Simulation summary

## SrMg$_{2}$PtPb (I4mm)
MACE-MPA-0 (machine-learned potential) results
remark: doubtful: it relaxed to a cell whose proportions differ from the given one's by over 8%
G$_{H}$: 16.33 GPa
Young's modulus E in the Hill approximation: 43.16 GPa
single-crystal elastic constant C11: 47.23 GPa
single-crystal elastic constant C12: 37.04 GPa
single-crystal elastic constant C13: 31.76 GPa
single-crystal elastic constant C33: 69.09 GPa

## Ta$_{3}$Nb$_{2}$ (I4/mmm)
PET-OMat-S (machine-learned potential) results
G$_{H}$: 20.79 GPa
Young's modulus E in the Hill approximation: 60.03 GPa
single-crystal elastic constant C11: 226.9 GPa
single-crystal elastic constant C12: 155.3 GPa
single-crystal elastic constant C13: 155.0 GPa
single-crystal elastic constant C33: 227.1 GPa

## Sn$_{3}$Ge$_{3}$Se$_{4}$Te$_{2}$ (Cm)
DFT-r2SCAN results
G$_{H}$: 17.96 GPa
Young's modulus E in the Hill approximation: 44.90 GPa
Poisson's ratio (Voigt–Reuss–Hill average): 0.250
polycrystalline P-wave velocity: 3.068 km s⁻¹
polycrystalline shear wave velocity: 1.772 km s⁻¹
Θ$_{D}$ (elastic): 193.6 K

## TiVCr$_{4}$ (F$\bar{4}$3m)
MACE-MPA-0 (machine-learned potential) results
G$_{H}$: 60.25 GPa
Young's modulus E in the Hill approximation: 162.8 GPa
single-crystal elastic constant C11: 244.6 GPa
single-crystal elastic constant C12: 151.0 GPa
single-crystal elastic constant C44: 71.33 GPa
Poisson's ratio (Voigt–Reuss–Hill average): 0.351

## TiTaMnPt (F$\bar{4}$3m)
MACE-MPA-0 (machine-learned potential) results
remark: doubtful: the cell is unstable against strain in DFT
G$_{H}$: 14.11 GPa
Young's modulus E in the Hill approximation: 41.16 GPa
single-crystal elastic constant C11: 168.2 GPa
single-crystal elastic constant C12: 166.2 GPa
single-crystal elastic constant C44: 42.42 GPa
Poisson's ratio (Voigt–Reuss–Hill average): 0.459

## In$_{2}$Ga$_{5}$P$_{7}$ (R3m)
MACE-MPA-0+D3(BJ) (machine-learned potential) results
G$_{H}$: 36.67 GPa
Young's modulus E in the Hill approximation: 95.10 GPa
single-crystal elastic constant C11: 132.9 GPa
single-crystal elastic constant C12: 52.92 GPa
single-crystal elastic constant C13: 46.31 GPa
single-crystal elastic constant C33: 144.5 GPa

## TiBiS$_{2}$ (P$\bar{6}$m2)
PET-OMat-S (machine-learned potential) results
G$_{H}$: 27.71 GPa
Young's modulus E in the Hill approximation: 73.39 GPa
single-crystal elastic constant C11: 106.9 GPa
single-crystal elastic constant C12: 44.01 GPa
single-crystal elastic constant C13: 36.58 GPa
single-crystal elastic constant C33: 193.9 GPa

## LaCuSi3 (I4mm)
PET-MAD-S 1.6 (machine-learned potential) results
G$_{H}$: 42.56 GPa
Young's modulus E in the Hill approximation: 111.9 GPa
single-crystal elastic constant C11: 136.0 GPa
single-crystal elastic constant C12: 72.11 GPa
single-crystal elastic constant C13: 84.13 GPa
single-crystal elastic constant C33: 160.1 GPa

## Mg$_{8}$SnGe$_{3}$ (Pm$\bar{3}$m)
PET-OMAD-S (machine-learned potential) results
G$_{H}$: 31.61 GPa
Young's modulus E in the Hill approximation: 77.55 GPa
highest phonon frequency at q = 0 for the cell used in the calculation: 307.2 cm^-1
enthalpy of mixing ΔH$_{mix}$ from the Fm$\bar{3}$m end members Mg$_{2}$Ge and Mg$_{2}$Sn: 11.73 meV per atom
Poisson's ratio (Voigt–Reuss–Hill average): 0.227
polycrystalline P-wave velocity: 5.227 km s⁻¹

## CuSnBi (P6$_{3}$mc)
PET-OMAD-S (machine-learned potential) results
G$_{H}$: 14.68 GPa
Young's modulus E in the Hill approximation: 40.45 GPa
single-crystal elastic constant C11: 76.12 GPa
single-crystal elastic constant C12: 43.56 GPa
single-crystal elastic constant C13: 48.48 GPa
single-crystal elastic constant C33: 63.91 GPa

## In$_{3}$GaN$_{2}$As$_{2}$ (P3m1)
PET-MAD-S 1.6 (machine-learned potential) results
G$_{H}$: 39.25 GPa
Young's modulus E in the Hill approximation: 102.3 GPa
single-crystal elastic constant C11: 140.0 GPa
single-crystal elastic constant C12: 59.08 GPa
single-crystal elastic constant C13: 55.91 GPa
single-crystal elastic constant C33: 159.3 GPa

## Ba3MgCd2O6 (C2)
DFT-PBEsol results
G$_{H}$: 24.63 GPa
Young's modulus E in the Hill approximation: 66.53 GPa
highest phonon frequency at q = 0 for the cell used in the calculation: 585.4 cm^-1
enthalpy of mixing ΔH$_{mix}$ from the P3121 end members BaMgO$_{2}$ and BaCdO$_{2}$: 1.430 meV per atom
Poisson's ratio (Voigt–Reuss–Hill average): 0.351
polycrystalline P-wave velocity: 4.318 km s⁻¹

## ZrPt$_{2}$O$_{6}$ (P$\bar{3}$1m)
PET-OMat-S (machine-learned potential) results
G$_{H}$: 84.59 GPa
Young's modulus E in the Hill approximation: 222.0 GPa
single-crystal elastic constant C11: 345.9 GPa
single-crystal elastic constant C12: 169.5 GPa
single-crystal elastic constant C13: 160.6 GPa
single-crystal elastic constant C33: 195.6 GPa

## RbKAuP (P2$_{1}$/m)
PET-OMAD-S (machine-learned potential) results
G$_{H}$: 9.21 GPa
Young's modulus E in the Hill approximation: 24.09 GPa
Poisson's ratio (Voigt–Reuss–Hill average): 0.308
polycrystalline P-wave velocity: 2.550 km s⁻¹
polycrystalline shear wave velocity: 1.344 km s⁻¹
Θ$_{D}$ (elastic): 146.1 K

## YSc$_{3}$Cu$_{4}$Si$_{4}$ (C2/m)
PET-OMat-S (machine-learned potential) results
G$_{H}$: 65.16 GPa
Young's modulus E in the Hill approximation: 160.6 GPa
highest phonon frequency at q = 0 for the cell used in the calculation: 359.1 cm^-1
Poisson's ratio (Voigt–Reuss–Hill average): 0.233
polycrystalline P-wave velocity: 6.164 km s⁻¹
polycrystalline shear wave velocity: 3.639 km s⁻¹

## Rb$_{2}$BaThSe$_{4}$ (P2/m)
DFT-PBEsol results
G$_{H}$: 17.35 GPa
Young's modulus E in the Hill approximation: 43.84 GPa
Poisson's ratio (Voigt–Reuss–Hill average): 0.264
polycrystalline P-wave velocity: 3.242 km s⁻¹
polycrystalline shear wave velocity: 1.836 km s⁻¹

## ZrRu$_{2}$Si$_{2}$ (I4/mmm)
PET-OMat-S (machine-learned potential) results
G$_{H}$: 77.76 GPa
Young's modulus E in the Hill approximation: 204.7 GPa
single-crystal elastic constant C11: 292.2 GPa
single-crystal elastic constant C12: 133.2 GPa
single-crystal elastic constant C13: 134.4 GPa
single-crystal elastic constant C33: 283.6 GPa

## FeNi7 (Fm-3m)
MACE-MPA-0 (machine-learned potential) results
G$_{H}$: 96.43 GPa
Young's modulus E in the Hill approximation: 250.4 GPa
single-crystal elastic constant C11: 286.4 GPa
single-crystal elastic constant C12: 167.0 GPa
single-crystal elastic constant C44: 133.0 GPa
Poisson's ratio (Voigt–Reuss–Hill average): 0.298

## HfCuSn (F$\bar{4}$3m)
PET-OMat-S (machine-learned potential) results
G$_{H}$: 51.63 GPa
Young's modulus E in the Hill approximation: 132.7 GPa
single-crystal elastic constant C11: 175.7 GPa
single-crystal elastic constant C12: 66.62 GPa
single-crystal elastic constant C44: 49.78 GPa
Poisson's ratio (Voigt–Reuss–Hill average): 0.285

## BaGe$_{2}$Sn$_{3}$ (P6/mmm)
SevenNet-0 (machine-learned potential) results
G$_{H}$: 8.46 GPa
Young's modulus E in the Hill approximation: 23.71 GPa
single-crystal elastic constant C11: 47.80 GPa
single-crystal elastic constant C12: 33.03 GPa
single-crystal elastic constant C13: 35.67 GPa
single-crystal elastic constant C33: 63.77 GPa

## Cs$_{2}$AlGaF$_{8}$ (I4/mmm)
PET-MAD-S 1.6+D3(BJ) (machine-learned potential) results
G$_{H}$: 36.63 GPa
Young's modulus E in the Hill approximation: 91.45 GPa
highest phonon frequency at q = 0 for the cell used in the calculation: 693.0 cm^-1
Poisson's ratio (Voigt–Reuss–Hill average): 0.248
polycrystalline P-wave velocity: 4.857 km s⁻¹
polycrystalline shear wave velocity: 2.811 km s⁻¹

## Ti3NbN4 (I4/mmm)
PET-OMAD-S (machine-learned potential) results
G$_{H}$: 152.8 GPa
Young's modulus E in the Hill approximation: 386.4 GPa
single-crystal elastic constant C11: 591.5 GPa
single-crystal elastic constant C12: 116.3 GPa
single-crystal elastic constant C13: 112.9 GPa
single-crystal elastic constant C33: 591.9 GPa

## YAgS$_{2}$ (P3m1)
PET-OMAD-S (machine-learned potential) results
G$_{H}$: 21.35 GPa
Young's modulus E in the Hill approximation: 58.09 GPa
single-crystal elastic constant C11: 112.8 GPa
single-crystal elastic constant C12: 48.70 GPa
single-crystal elastic constant C13: 50.85 GPa
single-crystal elastic constant C33: 98.71 GPa

## NaCaBi (F-43m)
PET-OMat-S+D3(BJ) (machine-learned potential) results
G$_{H}$: 14.22 GPa
Young's modulus E in the Hill approximation: 35.91 GPa
single-crystal elastic constant C11: 43.75 GPa
single-crystal elastic constant C12: 15.98 GPa
single-crystal elastic constant C44: 14.44 GPa
Poisson's ratio (Voigt–Reuss–Hill average): 0.263

## Ba$_{2}$AsCl (R$\bar{3}$m)
DFT-PBEsol results
G$_{H}$: 16.23 GPa
Young's modulus E in the Hill approximation: 40.89 GPa
single-crystal elastic constant C11: 56.93 GPa
single-crystal elastic constant C12: 18.88 GPa
single-crystal elastic constant C13: 19.80 GPa

## Y$_{2}$InAl (Amm2)
PET-OMAD-S (machine-learned potential) results
G$_{H}$: 26.14 GPa
Young's modulus E in the Hill approximation: 68.03 GPa
Poisson's ratio (Voigt–Reuss–Hill average): 0.301
polycrystalline P-wave velocity: 4.230 km s⁻¹
polycrystalline shear wave velocity: 2.255 km s⁻¹
Θ$_{D}$ (elastic): 253.8 K

## wurtzite GaP (P63mc)
PET-OMAD-S (machine-learned potential) results
G$_{H}$: 44.40 GPa
Young's modulus E in the Hill approximation: 111.8 GPa
energy difference ΔE with respect to the zincblende phase: 6.24 meV per atom
Poisson's ratio (Voigt–Reuss–Hill average): 0.259
estimated Vickers hardness (empirical correlation): 6.704 GPa
polycrystalline P-wave velocity: 5.726 km s⁻¹
expt.: GaP (F-43m): shear modulus 56.5 GPa, Young's modulus 140 GPa, Poisson's ratio 0.31 (single crystal), Knoop hardness 9 GPa, longitudinal speed of sound 6.32 km/s (298 K)

## LuScCCl$_{2}$ (P2/m)
SevenNet-l3i5+D3(BJ) (machine-learned potential) results
G$_{H}$: 20.99 GPa
Young's modulus E in the Hill approximation: 53.10 GPa
highest phonon frequency at q = 0 for the cell used in the calculation: 603.4 cm^-1
enthalpy of mixing ΔH$_{mix}$ from the R$\bar{3}$m end members Lu$_{2}$CCl$_{2}$ and Sc$_{2}$CCl$_{2}$: 4.383 meV per atom
Poisson's ratio (Voigt–Reuss–Hill average): 0.265

## Y$_{2}$AuIn (P4/mmm)
PET-OMAD-S (machine-learned potential) results
G$_{H}$: 28.54 GPa
Young's modulus E in the Hill approximation: 75.43 GPa
single-crystal elastic constant C11: 95.56 GPa
single-crystal elastic constant C12: 59.19 GPa
single-crystal elastic constant C13: 59.32 GPa
single-crystal elastic constant C33: 87.96 GPa

## LaPt4Pd (P-6m2)
PET-MAD-S 1.6 (machine-learned potential) results
G$_{H}$: 66.26 GPa
Young's modulus E in the Hill approximation: 175.4 GPa
single-crystal elastic constant C11: 249.7 GPa
single-crystal elastic constant C12: 113.5 GPa
single-crystal elastic constant C13: 117.3 GPa
single-crystal elastic constant C33: 297.1 GPa

## Li$_{5}$AuO$_{2}$Te (P4/mmm)
DFT-PBEsol results
G$_{H}$: 18.06 GPa
Young's modulus E in the Hill approximation: 48.08 GPa
single-crystal elastic constant C11: 80.86 GPa
single-crystal elastic constant C12: 17.92 GPa
single-crystal elastic constant C13: 37.27 GPa

## Mg$_{2}$CdZnS$_{4}$ (Cm)
MACE-MPA-0 (machine-learned potential) results
G$_{H}$: 20.02 GPa
Young's modulus E in the Hill approximation: 53.74 GPa
Poisson's ratio (Voigt–Reuss–Hill average): 0.342
polycrystalline P-wave velocity: 5.117 km s⁻¹
polycrystalline shear wave velocity: 2.508 km s⁻¹
Θ$_{D}$ (elastic): 294.3 K